Relaxed structures from a DFT study of COOH adsorbed on Ir(111) precovered with 1.9 hfac per nm²

They can include metastable forms and reference structures, such as a clean host or a free molecule. Learned potentials proposed many of the starting structures, and made any amorphous part.

A slab (C16F18H4Ir150O8), relaxed in rev-vdW-DF2 with the first 100 atoms held:
196
Lattice="13.643 0 0 -6.8215 11.8152 0 0 0 30" pbc="T T F"
Ir 1.364 0.788 6
Ir 4.093 0.788 6
Ir 6.821 0.788 6
Ir 9.55 0.788 6
Ir 12.279 0.788 6
Ir 0 3.151 6
Ir 2.729 3.151 6
Ir 5.457 3.151 6
Ir 8.186 3.151 6
Ir 10.914 3.151 6
Ir -1.364 5.514 6
Ir 1.364 5.514 6
Ir 4.093 5.514 6
Ir 6.822 5.514 6
Ir 9.55 5.514 6
Ir -2.729 7.877 6
Ir 0 7.877 6
Ir 2.729 7.877 6
Ir 5.457 7.877 6
Ir 8.186 7.877 6
Ir -4.093 10.24 6
Ir -1.364 10.24 6
Ir 1.364 10.24 6
Ir 4.093 10.24 6
Ir 6.822 10.24 6
Ir 0 0 8.228
Ir 2.729 0 8.228
Ir 5.457 0 8.228
Ir 8.186 0 8.228
Ir 10.914 0 8.228
Ir -1.364 2.363 8.228
Ir 1.364 2.363 8.228
Ir 4.093 2.363 8.228
Ir 6.822 2.363 8.228
Ir 9.55 2.363 8.228
Ir -2.729 4.726 8.228
Ir 0 4.726 8.228
Ir 2.729 4.726 8.228
Ir 5.457 4.726 8.228
Ir 8.186 4.726 8.228
Ir -4.093 7.089 8.228
Ir -1.364 7.089 8.228
Ir 1.364 7.089 8.228
Ir 4.093 7.089 8.228
Ir 6.821 7.089 8.228
Ir -5.457 9.452 8.228
Ir -2.729 9.452 8.228
Ir 0 9.452 8.228
Ir 2.729 9.452 8.228
Ir 5.457 9.452 8.228
Ir 0 1.575 10.456
Ir 2.729 1.575 10.456
Ir 5.457 1.575 10.456
Ir 8.186 1.575 10.456
Ir 10.914 1.575 10.456
Ir -1.364 3.938 10.456
Ir 1.364 3.938 10.456
Ir 4.093 3.938 10.456
Ir 6.822 3.938 10.456
Ir 9.55 3.938 10.456
Ir -2.729 6.301 10.456
Ir 0 6.301 10.456
Ir 2.729 6.301 10.456
Ir 5.457 6.301 10.456
Ir 8.186 6.301 10.456
Ir -4.093 8.665 10.456
Ir -1.364 8.665 10.456
Ir 1.364 8.665 10.456
Ir 4.093 8.665 10.456
Ir 6.821 8.665 10.456
Ir -5.457 11.027 10.456
Ir -2.729 11.027 10.456
Ir 0 11.027 10.456
Ir 2.729 11.027 10.456
Ir 5.457 11.027 10.456
Ir 1.364 0.788 12.684
Ir 4.093 0.788 12.684
Ir 6.821 0.788 12.684
Ir 9.55 0.788 12.684
Ir 12.279 0.788 12.684
Ir 0 3.151 12.684
Ir 2.729 3.151 12.684
Ir 5.457 3.151 12.684
Ir 8.186 3.151 12.684
Ir 10.914 3.151 12.684
Ir -1.364 5.514 12.684
Ir 1.364 5.514 12.684
Ir 4.093 5.514 12.684
Ir 6.822 5.514 12.684
Ir 9.55 5.514 12.684
Ir -2.729 7.877 12.684
Ir 0 7.877 12.684
Ir 2.729 7.877 12.684
Ir 5.457 7.877 12.684
Ir 8.186 7.877 12.684
Ir -4.093 10.24 12.684
Ir -1.364 10.24 12.684
Ir 1.364 10.24 12.684
Ir 4.093 10.24 12.684
Ir 6.822 10.24 12.684
Ir 5.448 0.012 14.946
Ir -1.359 2.373 14.89
Ir 1.374 2.361 14.908
Ir 4.08 2.36 14.903
Ir 6.811 2.358 14.87
Ir 9.552 2.363 14.869
Ir -2.729 4.726 14.883
Ir 0.004 4.72 14.921
Ir 2.706 4.714 14.908
Ir 5.452 4.731 14.889
Ir -4.092 7.085 14.95
Ir -1.375 7.099 14.914
Ir 1.363 7.107 14.886
Ir 4.094 7.093 14.879
Ir 6.843 7.093 14.916
Ir -5.441 9.445 14.905
Ir 5.47 9.444 14.895
Ir -0.004 9.464 14.901
Ir 2.722 9.468 14.914
Ir -6.794 11.805 14.906
Ir 1.359 11.801 14.9
Ir 4.086 11.809 14.914
Ir 2.722 0.017 14.962
Ir 8.156 4.725 14.965
Ir -2.727 9.442 14.953
Ir -0.04 1.578 17.048
Ir 8.219 1.586 17.034
Ir 0.043 6.311 17.034
Ir 5.443 11.04 17.044
Ir 5.505 1.55 17.088
Ir 10.921 1.591 17.062
Ir 1.378 3.943 17.119
Ir 6.815 3.892 17.123
Ir 9.545 3.886 17.052
Ir 4.099 4.018 17.104
Ir -2.73 6.269 17.093
Ir 2.741 6.324 17.059
Ir 5.44 6.341 17.065
Ir 8.151 6.275 17.139
Ir -1.367 8.637 17.119
Ir 4.088 8.651 17.067
Ir -2.725 11.028 17.083
Ir 2.755 11.02 17.13
Ir -5.486 11.057 17.114
Ir -1.371 3.943 17.201
Ir 1.365 8.648 17.189
Ir -4.105 8.656 17.184
Ir 6.798 8.682 17.178
Ir 0.008 11.037 17.156
Ir 2.74 1.591 17.364
O 5.841 2.783 18.822
C 4.546 3.354 19.03
C -1.528 4.789 19.02
O -0.801 8.437 19.042
O -5.939 10.65 19.02
O -2.353 5.761 19.126
C 0.47 8.973 19.109
C 7.494 9.294 19.107
O 1.487 3.575 19.155
O 8.406 6.262 19.217
C 0.304 10.51 19.244
O 2.584 11.307 19.21
C 3.564 2.24 19.266
C -4.742 8.619 19.261
C 2.139 2.408 19.364
C 1.425 11.296 19.705
H 3.973 1.393 19.829
H -0.058 3.912 19.843
C 8.886 7.263 19.795
H -0.608 10.718 19.818
H -4.106 9.28 19.867
F 5.32 9.715 20.03
F 0.143 1.293 20.089
O -0.865 4.458 20.096
F 5.724 5.158 20.067
C 4.652 4.346 20.201
F 1.174 6.95 20.182
F 3.555 5.116 20.325
C 1.198 8.295 20.289
C 6.498 9.091 20.27
C 1.418 1.588 20.443
F 2.491 8.684 20.386
F 6.234 7.784 20.494
F 2.062 0.458 20.773
F 8.787 1.544 20.77
C 8.081 0.412 20.932
F 6.786 0.746 21.126
C 9.472 6.996 21.209
F -2.962 7.583 21.317
F 4.81 3.663 21.366
F 6.997 9.617 21.413
F 9.589 5.689 21.46
F 0.59 8.623 21.458
F 1.344 2.357 21.561
F 1.704 11.595 22.037
F 8.661 7.538 22.144

A slab (C16F18H4Ir150O8), relaxed in rev-vdW-DF2 with the first 100 atoms held:
196
Lattice="13.643 0 0 -6.8215 11.8152 0 0 0 30" pbc="T T F"
Ir 1.364 0.788 6
Ir 4.093 0.788 6
Ir 6.821 0.788 6
Ir 9.55 0.788 6
Ir 12.279 0.788 6
Ir 0 3.151 6
Ir 2.729 3.151 6
Ir 5.457 3.151 6
Ir 8.186 3.151 6
Ir 10.914 3.151 6
Ir -1.364 5.514 6
Ir 1.364 5.514 6
Ir 4.093 5.514 6
Ir 6.822 5.514 6
Ir 9.55 5.514 6
Ir -2.729 7.877 6
Ir 0 7.877 6
Ir 2.729 7.877 6
Ir 5.457 7.877 6
Ir 8.186 7.877 6
Ir -4.093 10.24 6
Ir -1.364 10.24 6
Ir 1.364 10.24 6
Ir 4.093 10.24 6
Ir 6.822 10.24 6
Ir 0 0 8.228
Ir 2.729 0 8.228
Ir 5.457 0 8.228
Ir 8.186 0 8.228
Ir 10.914 0 8.228
Ir -1.364 2.363 8.228
Ir 1.364 2.363 8.228
Ir 4.093 2.363 8.228
Ir 6.822 2.363 8.228
Ir 9.55 2.363 8.228
Ir -2.729 4.726 8.228
Ir 0 4.726 8.228
Ir 2.729 4.726 8.228
Ir 5.457 4.726 8.228
Ir 8.186 4.726 8.228
Ir -4.093 7.089 8.228
Ir -1.364 7.089 8.228
Ir 1.364 7.089 8.228
Ir 4.093 7.089 8.228
Ir 6.821 7.089 8.228
Ir -5.457 9.452 8.228
Ir -2.729 9.452 8.228
Ir 0 9.452 8.228
Ir 2.729 9.452 8.228
Ir 5.457 9.452 8.228
Ir 0 1.575 10.456
Ir 2.729 1.575 10.456
Ir 5.457 1.575 10.456
Ir 8.186 1.575 10.456
Ir 10.914 1.575 10.456
Ir -1.364 3.938 10.456
Ir 1.364 3.938 10.456
Ir 4.093 3.938 10.456
Ir 6.822 3.938 10.456
Ir 9.55 3.938 10.456
Ir -2.729 6.301 10.456
Ir 0 6.301 10.456
Ir 2.729 6.301 10.456
Ir 5.457 6.301 10.456
Ir 8.186 6.301 10.456
Ir -4.093 8.665 10.456
Ir -1.364 8.665 10.456
Ir 1.364 8.665 10.456
Ir 4.093 8.665 10.456
Ir 6.821 8.665 10.456
Ir -5.457 11.027 10.456
Ir -2.729 11.027 10.456
Ir 0 11.027 10.456
Ir 2.729 11.027 10.456
Ir 5.457 11.027 10.456
Ir 1.364 0.788 12.684
Ir 4.093 0.788 12.684
Ir 6.821 0.788 12.684
Ir 9.55 0.788 12.684
Ir 12.279 0.788 12.684
Ir 0 3.151 12.684
Ir 2.729 3.151 12.684
Ir 5.457 3.151 12.684
Ir 8.186 3.151 12.684
Ir 10.914 3.151 12.684
Ir -1.364 5.514 12.684
Ir 1.364 5.514 12.684
Ir 4.093 5.514 12.684
Ir 6.822 5.514 12.684
Ir 9.55 5.514 12.684
Ir -2.729 7.877 12.684
Ir 0 7.877 12.684
Ir 2.729 7.877 12.684
Ir 5.457 7.877 12.684
Ir 8.186 7.877 12.684
Ir -4.093 10.24 12.684
Ir -1.364 10.24 12.684
Ir 1.364 10.24 12.684
Ir 4.093 10.24 12.684
Ir 6.822 10.24 12.684
Ir 10.912 0.001 14.907
Ir 9.562 2.346 14.915
Ir 1.366 2.38 14.898
Ir 4.102 2.371 14.902
Ir 6.836 2.353 14.898
Ir 12.269 2.368 14.912
Ir -2.717 4.721 14.903
Ir -0.002 4.729 14.884
Ir 5.455 4.728 14.896
Ir 8.192 4.724 14.893
Ir -4.094 7.101 14.899
Ir -1.367 7.11 14.905
Ir 1.373 7.094 14.895
Ir 4.099 7.09 14.925
Ir 6.819 7.082 14.893
Ir 5.448 9.435 14.911
Ir -5.45 9.455 14.919
Ir -2.738 9.462 14.905
Ir -0.013 9.464 14.942
Ir 2.737 9.461 14.929
Ir -6.812 11.806 14.909
Ir -4.094 11.809 14.898
Ir -1.359 11.8 14.921
Ir 1.37 11.811 14.903
Ir 2.733 4.725 14.961
Ir 0.005 1.548 17.038
Ir 2.728 1.586 17.045
Ir 5.439 1.587 17.046
Ir 0.008 6.325 17.042
Ir 1.354 8.657 17.046
Ir 5.463 11.01 17.048
Ir 10.925 1.601 17.121
Ir 1.346 3.922 17.13
Ir 4.119 3.915 17.115
Ir 6.866 3.941 17.061
Ir 9.548 3.944 17.073
Ir -2.743 6.268 17.059
Ir 8.183 6.295 17.07
Ir -1.368 8.62 17.116
Ir 6.831 8.633 17.077
Ir -5.496 11.015 17.13
Ir -0.027 11.038 17.118
Ir -2.758 11.054 17.147
Ir 8.162 1.574 17.178
Ir -1.343 3.958 17.231
Ir 2.71 6.323 17.159
Ir 5.467 6.285 17.184
Ir -4.082 8.642 17.198
Ir 4.107 8.668 17.165
Ir 2.751 11.041 17.152
O 4.598 4.283 19.037
O 0.114 11.607 19.049
C 8.018 0.647 19.105
C -0.565 3.972 19.068
C 4.743 5.657 19.099
O -1.891 8.493 19.052
C -3.17 9.007 19.117
O 11.097 1.357 19.201
O 0.704 3.954 19.181
C 3.312 6.227 19.236
C -3.034 10.555 19.231
O -5.332 11.305 19.21
C 2.473 11.571 19.228
O 3.686 8.615 19.268
C 10.493 0.387 19.732
C 3.107 7.574 19.693
C -4.183 11.293 19.72
H 2.682 5.5 19.762
H 2.216 10.679 19.806
H -2.117 10.798 19.79
H -2.195 4.013 20.013
F 6.61 2.249 20.192
O -1.235 4.025 20.209
F 6.858 5.346 20.192
F -3.911 6.976 20.162
C 7.789 1.611 20.287
C 5.674 5.986 20.286
C -3.877 8.321 20.306
F 8.769 2.551 20.38
F 5.923 7.311 20.389
F 8.494 8.754 20.464
F 1.309 8.88 20.591
F 5.401 10.869 20.623
F 3.712 1.356 20.658
C 2.1 7.814 20.85
C 2.815 0.385 20.962
F 1.299 6.752 21.05
C 4.375 11.671 21.004
F 1.664 0.963 21.322
F 7.793 0.925 21.46
F 5.091 5.596 21.45
F -3.215 8.583 21.459
F 11.699 0.87 21.727
F 3.546 10.955 21.782
F 2.783 8.057 21.986
F -3.526 11.495 22.004

A slab (C16F18H4Ir150O8), relaxed in rev-vdW-DF2 with the first 100 atoms held:
196
Lattice="13.643 0 0 -6.8215 11.8152 0 0 0 30" pbc="T T F"
Ir 1.364 0.788 6
Ir 4.093 0.788 6
Ir 6.821 0.788 6
Ir 9.55 0.788 6
Ir 12.279 0.788 6
Ir 0 3.151 6
Ir 2.729 3.151 6
Ir 5.457 3.151 6
Ir 8.186 3.151 6
Ir 10.914 3.151 6
Ir -1.364 5.514 6
Ir 1.364 5.514 6
Ir 4.093 5.514 6
Ir 6.822 5.514 6
Ir 9.55 5.514 6
Ir -2.729 7.877 6
Ir 0 7.877 6
Ir 2.729 7.877 6
Ir 5.457 7.877 6
Ir 8.186 7.877 6
Ir -4.093 10.24 6
Ir -1.364 10.24 6
Ir 1.364 10.24 6
Ir 4.093 10.24 6
Ir 6.822 10.24 6
Ir 0 0 8.228
Ir 2.729 0 8.228
Ir 5.457 0 8.228
Ir 8.186 0 8.228
Ir 10.914 0 8.228
Ir -1.364 2.363 8.228
Ir 1.364 2.363 8.228
Ir 4.093 2.363 8.228
Ir 6.822 2.363 8.228
Ir 9.55 2.363 8.228
Ir -2.729 4.726 8.228
Ir 0 4.726 8.228
Ir 2.729 4.726 8.228
Ir 5.457 4.726 8.228
Ir 8.186 4.726 8.228
Ir -4.093 7.089 8.228
Ir -1.364 7.089 8.228
Ir 1.364 7.089 8.228
Ir 4.093 7.089 8.228
Ir 6.821 7.089 8.228
Ir -5.457 9.452 8.228
Ir -2.729 9.452 8.228
Ir 0 9.452 8.228
Ir 2.729 9.452 8.228
Ir 5.457 9.452 8.228
Ir 0 1.575 10.456
Ir 2.729 1.575 10.456
Ir 5.457 1.575 10.456
Ir 8.186 1.575 10.456
Ir 10.914 1.575 10.456
Ir -1.364 3.938 10.456
Ir 1.364 3.938 10.456
Ir 4.093 3.938 10.456
Ir 6.822 3.938 10.456
Ir 9.55 3.938 10.456
Ir -2.729 6.301 10.456
Ir 0 6.301 10.456
Ir 2.729 6.301 10.456
Ir 5.457 6.301 10.456
Ir 8.186 6.301 10.456
Ir -4.093 8.665 10.456
Ir -1.364 8.665 10.456
Ir 1.364 8.665 10.456
Ir 4.093 8.665 10.456
Ir 6.821 8.665 10.456
Ir -5.457 11.027 10.456
Ir -2.729 11.027 10.456
Ir 0 11.027 10.456
Ir 2.729 11.027 10.456
Ir 5.457 11.027 10.456
Ir 1.364 0.788 12.684
Ir 4.093 0.788 12.684
Ir 6.821 0.788 12.684
Ir 9.55 0.788 12.684
Ir 12.279 0.788 12.684
Ir 0 3.151 12.684
Ir 2.729 3.151 12.684
Ir 5.457 3.151 12.684
Ir 8.186 3.151 12.684
Ir 10.914 3.151 12.684
Ir -1.364 5.514 12.684
Ir 1.364 5.514 12.684
Ir 4.093 5.514 12.684
Ir 6.822 5.514 12.684
Ir 9.55 5.514 12.684
Ir -2.729 7.877 12.684
Ir 0 7.877 12.684
Ir 2.729 7.877 12.684
Ir 5.457 7.877 12.684
Ir 8.186 7.877 12.684
Ir -4.093 10.24 12.684
Ir -1.364 10.24 12.684
Ir 1.364 10.24 12.684
Ir 4.093 10.24 12.684
Ir 6.822 10.24 12.684
Ir 0.005 0.005 14.909
Ir 2.718 0.006 14.899
Ir 5.459 -0.001 14.885
Ir 8.191 0.009 14.887
Ir 10.914 0.023 14.925
Ir 1.328 2.36 14.902
Ir 4.09 2.368 14.891
Ir 9.544 2.371 14.901
Ir -0.009 4.739 14.918
Ir 2.723 4.733 14.9
Ir 5.468 4.718 14.9
Ir 8.183 4.715 14.908
Ir 10.904 4.713 14.919
Ir -4.063 7.084 14.927
Ir -1.361 7.071 14.919
Ir 1.376 7.088 14.898
Ir 4.088 7.089 14.89
Ir 6.833 7.093 14.887
Ir 0.017 9.444 14.898
Ir 2.734 9.439 14.915
Ir 5.452 9.446 14.907
Ir -5.456 9.489 14.921
Ir -2.728 9.477 14.927
Ir 6.804 2.355 14.958
Ir 12.265 2.359 14.956
Ir 5.482 6.307 17.041
Ir 5.454 10.996 17.049
Ir 5.456 1.528 17.118
Ir 10.901 1.53 17.121
Ir 0.013 1.596 17.108
Ir 2.734 1.642 17.095
Ir 1.386 3.942 17.055
Ir 6.774 3.938 17.123
Ir 9.5 3.946 17.134
Ir 4.085 3.962 17.054
Ir 0.004 6.331 17.075
Ir 8.178 6.341 17.059
Ir -4.095 8.673 17.078
Ir -1.374 8.688 17.053
Ir 4.108 8.676 17.125
Ir 6.837 8.656 17.074
Ir -2.681 10.998 17.1
Ir 0.037 11.007 17.062
Ir 2.714 10.997 17.06
Ir 8.2 1.544 17.176
Ir -1.37 3.962 17.17
Ir -2.751 6.309 17.162
Ir 2.767 6.285 17.16
Ir 1.35 8.65 17.21
Ir -5.457 11.042 17.349
O 4.439 0.398 18.839
C 3.151 0.98 19.033
C -1.651 4.61 19.031
O 0.139 6.798 19.016
O 0.129 1.279 19.13
O 10.355 1.42 19.057
C 9.063 1.908 19.099
C 1.205 7.659 19.125
C 9.17 3.457 19.221
O 6.883 4.214 19.198
O -2.314 5.682 19.189
C 2.493 6.783 19.232
O 4.282 8.404 19.207
C 0.726 0.088 19.323
C -4.672 11.693 19.273
C 8.017 4.157 19.738
H 10.044 3.666 19.842
H 2.253 5.883 19.818
C 3.668 7.46 19.754
H -4.287 10.839 19.844
H -0.793 3.152 19.9
F 5.437 10.952 19.921
F 4.316 2.832 20.02
O -1.245 3.998 20.134
C 3.265 1.997 20.185
F -0.102 9.387 20.166
F 1.579 11.728 20.228
C 8.342 1.252 20.291
F 2.156 2.763 20.315
C 6.741 11.016 20.282
F 7.039 1.614 20.365
C 0.927 8.537 20.365
F 7.221 9.758 20.367
F 2.017 9.259 20.718
F 7.873 6.266 20.8
F 4.728 5.697 20.879
C 8.105 4.957 21.063
C 4.266 6.957 21.087
F 3.446 1.347 21.361
F 0.605 7.757 21.424
F 8.928 1.637 21.457
F 5.276 7.724 21.508
F 6.788 11.561 21.52
F 9.312 4.854 21.642
F 7.174 4.523 21.93
F 3.327 6.9 22.051

A slab (C16F18H4Ir150O8), relaxed in rev-vdW-DF2 with the first 100 atoms held:
196
Lattice="13.643 0 0 -6.8215 11.8152 0 0 0 30" pbc="T T F"
Ir 1.364 0.788 6
Ir 4.093 0.788 6
Ir 6.821 0.788 6
Ir 9.55 0.788 6
Ir 12.279 0.788 6
Ir 0 3.151 6
Ir 2.729 3.151 6
Ir 5.457 3.151 6
Ir 8.186 3.151 6
Ir 10.914 3.151 6
Ir -1.364 5.514 6
Ir 1.364 5.514 6
Ir 4.093 5.514 6
Ir 6.822 5.514 6
Ir 9.55 5.514 6
Ir -2.729 7.877 6
Ir 0 7.877 6
Ir 2.729 7.877 6
Ir 5.457 7.877 6
Ir 8.186 7.877 6
Ir -4.093 10.24 6
Ir -1.364 10.24 6
Ir 1.364 10.24 6
Ir 4.093 10.24 6
Ir 6.822 10.24 6
Ir 0 0 8.228
Ir 2.729 0 8.228
Ir 5.457 0 8.228
Ir 8.186 0 8.228
Ir 10.914 0 8.228
Ir -1.364 2.363 8.228
Ir 1.364 2.363 8.228
Ir 4.093 2.363 8.228
Ir 6.822 2.363 8.228
Ir 9.55 2.363 8.228
Ir -2.729 4.726 8.228
Ir 0 4.726 8.228
Ir 2.729 4.726 8.228
Ir 5.457 4.726 8.228
Ir 8.186 4.726 8.228
Ir -4.093 7.089 8.228
Ir -1.364 7.089 8.228
Ir 1.364 7.089 8.228
Ir 4.093 7.089 8.228
Ir 6.821 7.089 8.228
Ir -5.457 9.452 8.228
Ir -2.729 9.452 8.228
Ir 0 9.452 8.228
Ir 2.729 9.452 8.228
Ir 5.457 9.452 8.228
Ir 0 1.575 10.456
Ir 2.729 1.575 10.456
Ir 5.457 1.575 10.456
Ir 8.186 1.575 10.456
Ir 10.914 1.575 10.456
Ir -1.364 3.938 10.456
Ir 1.364 3.938 10.456
Ir 4.093 3.938 10.456
Ir 6.822 3.938 10.456
Ir 9.55 3.938 10.456
Ir -2.729 6.301 10.456
Ir 0 6.301 10.456
Ir 2.729 6.301 10.456
Ir 5.457 6.301 10.456
Ir 8.186 6.301 10.456
Ir -4.093 8.665 10.456
Ir -1.364 8.665 10.456
Ir 1.364 8.665 10.456
Ir 4.093 8.665 10.456
Ir 6.821 8.665 10.456
Ir -5.457 11.027 10.456
Ir -2.729 11.027 10.456
Ir 0 11.027 10.456
Ir 2.729 11.027 10.456
Ir 5.457 11.027 10.456
Ir 1.364 0.788 12.684
Ir 4.093 0.788 12.684
Ir 6.821 0.788 12.684
Ir 9.55 0.788 12.684
Ir 12.279 0.788 12.684
Ir 0 3.151 12.684
Ir 2.729 3.151 12.684
Ir 5.457 3.151 12.684
Ir 8.186 3.151 12.684
Ir 10.914 3.151 12.684
Ir -1.364 5.514 12.684
Ir 1.364 5.514 12.684
Ir 4.093 5.514 12.684
Ir 6.822 5.514 12.684
Ir 9.55 5.514 12.684
Ir -2.729 7.877 12.684
Ir 0 7.877 12.684
Ir 2.729 7.877 12.684
Ir 5.457 7.877 12.684
Ir 8.186 7.877 12.684
Ir -4.093 10.24 12.684
Ir -1.364 10.24 12.684
Ir 1.364 10.24 12.684
Ir 4.093 10.24 12.684
Ir 6.822 10.24 12.684
Ir -0.001 0.006 14.895
Ir 2.732 0.018 14.897
Ir 5.466 0.011 14.921
Ir 6.815 2.344 14.941
Ir 9.535 2.349 14.903
Ir -1.366 2.377 14.903
Ir 1.373 2.38 14.912
Ir 4.094 2.371 14.903
Ir 0 4.715 14.912
Ir 2.729 4.722 14.907
Ir 5.448 4.73 14.927
Ir 8.178 4.731 14.896
Ir 10.913 4.724 14.883
Ir -1.378 7.08 14.896
Ir 1.368 7.104 14.908
Ir 4.112 7.088 14.913
Ir 6.821 7.092 14.925
Ir -5.457 9.451 14.895
Ir -2.739 9.454 14.902
Ir 0.006 9.455 14.899
Ir 2.723 9.458 14.919
Ir 5.465 9.453 14.893
Ir 1.361 11.803 14.904
Ir 4.082 11.808 14.901
Ir -4.096 7.093 14.962
Ir 6.832 3.934 17.048
Ir 9.528 3.932 17.042
Ir 0.021 6.325 17.039
Ir 2.74 6.317 17.047
Ir -1.373 8.658 17.045
Ir -2.73 11.008 17.045
Ir 5.459 1.546 17.115
Ir -0.004 1.573 17.071
Ir 8.221 1.598 17.111
Ir 10.948 1.583 17.064
Ir 1.337 3.936 17.115
Ir -2.709 6.297 17.126
Ir 1.39 8.642 17.135
Ir -4.085 8.701 17.119
Ir 4.116 8.693 17.073
Ir -0.009 10.99 17.147
Ir 5.462 11.029 17.067
Ir -5.48 11.069 17.067
Ir 2.739 1.557 17.179
Ir -1.393 3.95 17.23
Ir 4.069 3.955 17.15
Ir 5.445 6.316 17.169
Ir 8.177 6.278 17.159
Ir 6.827 8.682 17.18
Ir 2.743 11.05 17.202
O 8.6 1.21 19.047
O 4.899 1.385 19.05
O -4.654 8.941 19.035
C 3.619 1.895 19.106
C -1.789 4.619 19.068
C 7.73 8.37 19.098
C 1.972 11.661 19.116
C 3.751 3.447 19.227
O 1.461 4.199 19.201
O -2.407 5.728 19.18
C 7.962 6.85 19.237
O 1.057 8.637 19.211
C 0.562 11.003 19.229
O 5.711 5.968 19.27
C 2.605 4.169 19.728
C 6.908 5.981 19.681
C 0.497 9.64 19.721
H 4.652 3.673 19.804
H 8.91 6.671 19.759
H -0.107 11.677 19.786
H -1.004 3.19 20.012
F 10.923 0.217 20.16
O -1.495 4.015 20.208
F 6.933 10.355 20.189
F -3.884 11.691 20.194
C 2.898 1.216 20.288
C 6.974 9.009 20.284
C 2.917 11.394 20.307
F 1.592 1.591 20.378
F 5.704 8.557 20.383
F 6.684 3.752 20.536
F 3.174 10.075 20.469
F 2.883 6.343 20.601
F -1.662 9.638 20.666
C 7.224 4.962 20.809
F 8.547 4.789 20.976
C 2.715 5.054 20.993
C -0.373 9.344 20.966
F -0.3 8.058 21.328
F 7.602 8.702 21.449
F 9.181 0.027 21.457
F 3.487 1.566 21.46
F 1.592 4.978 21.725
F 3.758 4.709 21.766
F 6.699 5.41 21.967
F 0.004 10.113 22.007
